{"compound": "Aurivillius-phase strontium bismuth tantalate", "space_group": "Cmc2_1", "system": "platinum at an interstitial site (Pt_i)", "method": "r2SCAN meta-GGA", "shortest Pt–O bond length, q = +5 [Å]": 1.95, "shortest Pt–O bond length, q = +4 [Å]": 2.01, "shortest Pt–O bond length, q = +2 [Å]": 2.01}